## FeNi3ZnAl3 [P4mm]
SevenNet-0 (machine-learned potential) results
Voigt–Reuss–Hill shear modulus: 50.07 GPa
E_VRH: 137.1 GPa
elastic stiffness constant C11: 212.6 GPa
elastic stiffness constant C12: 163.3 GPa
elastic stiffness constant C13: 156.1 GPa
elastic stiffness constant C33: 194.7 GPa

## InGa2AlO6 [Cm, monoclinic]
SevenNet-0 (machine-learned potential) results
Voigt–Reuss–Hill shear modulus: 57.24 GPa
E_VRH: 151.8 GPa
Γ-point frequency of the computational cell's topmost phonon branch: 696.6 cm⁻¹
Poisson's ratio (Hill): 0.326
speed of sound (longitudinal, polycrystalline): 6.367 km/s
S-wave velocity of the polycrystalline material: 3.237 km/s

## Cs2PbGeBr6 [I4/m, tetragonal]
PET-OMAD-S (machine-learned potential) results
Voigt–Reuss–Hill shear modulus: 6.13 GPa
E_VRH: 16.83 GPa
Γ-point frequency of the computational cell's topmost phonon branch: 159.2 cm⁻¹
Poisson's ratio (Hill): 0.372

## Sn6SiGeO16 [Pmmm]
MACE-MPA-0 (machine-learned potential) results
Voigt–Reuss–Hill shear modulus: 90.54 GPa
E_VRH: 233.3 GPa
Γ-point frequency of the computational cell's topmost phonon branch: 762.8 cm⁻¹
enthalpy of mixing ΔH_mix from the Immm end members Sn3GeO8 and Sn3SiO8: 2.138 meV atom⁻¹

## B3 magnesia
PBEsol+D3(BJ) results
Voigt–Reuss–Hill shear modulus: 41.36 GPa
E_VRH: 111.7 GPa
elastic stiffness constant C11: 145.3 GPa
elastic stiffness constant C12: 113.7 GPa
elastic stiffness constant C44: 76.89 GPa
lab value: MgO (Fm-3m): shear modulus = 130.8 GPa; MgO (rock-salt, Fm-3m): Young's modulus = 300 GPa

## Fe2Ni3 [C2/m]
PET-OMat-S (machine-learned potential) results
Voigt–Reuss–Hill shear modulus: 74.00 GPa
E_VRH: 191.9 GPa
Poisson's ratio (Hill): 0.297
speed of sound (longitudinal, polycrystalline): 5.463 km/s
S-wave velocity of the polycrystalline material: 2.936 km/s
elastic-constant Debye temperature T_D: 437.1 K

## IrPtSi2 [P21/m, monoclinic]
MACE-MPA-0 (machine-learned potential) results
Voigt–Reuss–Hill shear modulus: 91.20 GPa
E_VRH: 238.7 GPa
Poisson's ratio (Hill): 0.309
speed of sound (longitudinal, polycrystalline): 5.162 km/s
S-wave velocity of the polycrystalline material: 2.714 km/s
elastic-constant Debye temperature T_D: 367.5 K

## In2PAs [P213, cubic]
GFN1-xTB (tight binding) results
Voigt–Reuss–Hill shear modulus: 16.50 GPa
E_VRH: 45.63 GPa
elastic stiffness constant C11: 84.33 GPa
elastic stiffness constant C12: 55.09 GPa
elastic stiffness constant C44: 17.89 GPa
Poisson's ratio (Hill): 0.383

## luzonite-type AlGa3As4
GFN1-xTB (tight binding) results
Voigt–Reuss–Hill shear modulus: 24.86 GPa
E_VRH: 63.70 GPa
enthalpy of mixing ΔH_mix from the F-43m end members AlAs and GaAs: -22.52 meV atom⁻¹
Poisson's ratio (Hill): 0.281
estimated Vickers hardness (empirical correlation): 3.754 GPa
speed of sound (longitudinal, polycrystalline): 4.143 km/s

## Pd2GeSi [Pmc21, orthorhombic]
PET-OMAD-S (machine-learned potential) results
Voigt–Reuss–Hill shear modulus: 52.24 GPa
E_VRH: 140.1 GPa
Poisson's ratio (Hill): 0.341
speed of sound (longitudinal, polycrystalline): 5.021 km/s
S-wave velocity of the polycrystalline material: 2.468 km/s
elastic-constant Debye temperature T_D: 333.2 K

## SnSb2S2Te2 [R-3m, rhombohedral]
PET-OMat-S (machine-learned potential) results
Voigt–Reuss–Hill shear modulus: 16.07 GPa
E_VRH: 43.57 GPa
elastic stiffness constant C11: 71.06 GPa
elastic stiffness constant C12: 40.51 GPa
elastic stiffness constant C13: 38.61 GPa
elastic stiffness constant C33: 73.83 GPa

## Hf5C2N3 [R-3m, rhombohedral]
PET-OMAD-S (machine-learned potential) results
Voigt–Reuss–Hill shear modulus: 166.6 GPa
E_VRH: 408.6 GPa
elastic stiffness constant C11: 462.3 GPa
elastic stiffness constant C12: 130.4 GPa
elastic stiffness constant C13: 156.9 GPa
elastic stiffness constant C33: 428.0 GPa

## SrAlInS4 [Ama2, orthorhombic]
PET-OMat-S+D3(BJ) (machine-learned potential) results
Voigt–Reuss–Hill shear modulus: 22.91 GPa
E_VRH: 57.32 GPa
Γ-point frequency of the computational cell's topmost phonon branch: 463.3 cm⁻¹
enthalpy of mixing ΔH_mix from the Cccm end members SrIn2S4 and SrAl2S4: 6.766 meV atom⁻¹
Poisson's ratio (Hill): 0.251
speed of sound (longitudinal, polycrystalline): 4.421 km/s

## Sn2GeSi5 [Pm, monoclinic]
GFN1-xTB (tight binding) results
Voigt–Reuss–Hill shear modulus: 32.68 GPa
E_VRH: 86.17 GPa
Γ-point frequency of the computational cell's topmost phonon branch: 481.5 cm⁻¹
enthalpy of mixing ΔH_mix from the Pm end members Sn3Si5 and Ge3Si5: -71.21 meV atom⁻¹

## Sc3AlN4 [Pm-3m, cubic]
DFT-LDA results
Voigt–Reuss–Hill shear modulus: 177.1 GPa
E_VRH: 422.4 GPa
enthalpy of mixing ΔH_mix from the Fm-3m end members ScN and AlN: 123.5 meV atom⁻¹
Poisson's ratio (Hill): 0.192
speed of sound (longitudinal, polycrystalline): 10.30 km/s
S-wave velocity of the polycrystalline material: 6.356 km/s

## In2ScAlO6 [R3, rhombohedral]
MACE-MPA-0 (machine-learned potential) results
Voigt–Reuss–Hill shear modulus: 80.76 GPa
E_VRH: 209.1 GPa
elastic stiffness constant C11: 307.3 GPa
elastic stiffness constant C12: 139.6 GPa
elastic stiffness constant C13: 102.9 GPa
elastic stiffness constant C33: 241.7 GPa